Simulation summary

PBEsol gives Zn₅Se₂Te₃ (I4̄m2) (remark: without LO-TO splitting) a highest optical phonon frequency at Γ of 215 1/cm. LDA predicts that Sr₃PCl₃ (Pm3̄m) (remark: without LO-TO splitting) has a highest optical phonon frequency at Γ of 237 1/cm.